Computed values

Co₂Cu (space group C2/m, No. 12) by MEAM (force field) → lowest optical phonon at the zone centre (negative if imaginary) 129.8 cm⁻¹
Hf2TiC3 (space group P-3m1) by PBE → lowest optical phonon at the zone centre (negative if imaginary) 120.2 cm⁻¹
W2MoSi6 (space group I4/mmm) by PET-OMat-S (machine-learned potential) → lowest optical phonon at the zone centre (negative if imaginary) 109.2 cm⁻¹
HfZrSnSe6 (space group P312) by PET-OMat-S+D3(BJ) (machine-learned potential) → lowest optical phonon at the zone centre (negative if imaginary) 40.92 cm⁻¹
Al₅P₄As (space group I-4, No. 82) by PET-OMAD-S+D3(BJ) (machine-learned potential) → lowest optical phonon at the zone centre (negative if imaginary) 126.5 cm⁻¹
GeBi₂Se₂Te₂ (space group R3m, No. 160) by LDA → lowest optical phonon at the zone centre (negative if imaginary) 37.82 cm⁻¹
Ta₂W₂Mo (space group Fmm2, No. 42) by PET-MAD-S 1.6 (machine-learned potential) → lowest optical phonon at the zone centre (negative if imaginary) 61.17 cm⁻¹
CoCu (space group P-3m1, No. 164) by SevenNet-l3i5 (machine-learned potential) → lowest optical phonon at the zone centre (negative if imaginary) 71.96 cm⁻¹
LaNiBP (space group P4/nmm, No. 129) by PBEsol → lowest optical phonon at the zone centre (negative if imaginary) 59.62 cm⁻¹
ScVAlAs (space group Pmn2₁, No. 31) by MACE-MPA-0 (machine-learned potential) → lowest optical phonon at the zone centre (negative if imaginary) 83.39 cm⁻¹
Ni2SSe (space group P-6m2) by PET-OMat-S (machine-learned potential) → lowest optical phonon at the zone centre (negative if imaginary) 96.79 cm⁻¹
ZrTiPt₂Si₂ (space group Pmn2₁, No. 31) by PET-OMat-S (machine-learned potential) → lowest optical phonon at the zone centre (negative if imaginary) 79.69 cm⁻¹
PtNiTe2 (space group R3m) by MACE-MPA-0 (machine-learned potential) → lowest optical phonon at the zone centre (negative if imaginary) 69.93 cm⁻¹
CdCoO₂ (space group R-3m, No. 166) by PBEsol → lowest optical phonon at the zone centre (negative if imaginary) 122.1 cm⁻¹
CoNiGeSi (space group P2₁/m, No. 11) by PET-OMat-S (machine-learned potential) → lowest optical phonon at the zone centre (negative if imaginary) 124.0 cm⁻¹
Cu2PdSn (space group P21/m) by MACE-MPA-0 (machine-learned potential) → lowest optical phonon at the zone centre (negative if imaginary) 63.22 cm⁻¹
CrFeTe₂ (space group P-3m1, No. 164) by SevenNet-0 (machine-learned potential) → lowest optical phonon at the zone centre (negative if imaginary) 56.14 cm⁻¹
CsKBr2 (space group R-3m) by PET-MAD-S 1.6+D3(BJ) (machine-learned potential) → lowest optical phonon at the zone centre (negative if imaginary) 63.20 cm⁻¹
ZnSiPAs (space group Cc) by PET-OMat-S (machine-learned potential) → lowest optical phonon at the zone centre (negative if imaginary) 88.98 cm⁻¹
Ce₂PAs (space group R-3m, No. 166) by MACE-MPA-0 (machine-learned potential) → lowest optical phonon at the zone centre (negative if imaginary) 110.1 cm⁻¹
YScIn₂N₄ (space group R-3m, No. 166) by MACE-MPA-0 (machine-learned potential) → lowest optical phonon at the zone centre (negative if imaginary) 67.38 cm⁻¹
TiNbRu4Al2 (space group R-3m) by PBEsol → lowest optical phonon at the zone centre (negative if imaginary) 145.2 cm⁻¹
MoSiO₄ (space group Cmmm, No. 65) by PET-OMAD-S (machine-learned potential) → lowest optical phonon at the zone centre (negative if imaginary) 175.4 cm⁻¹
FeCoNi (space group Imm2, No. 44) by PET-OMat-S (machine-learned potential) → lowest optical phonon at the zone centre (negative if imaginary) 144.0 cm⁻¹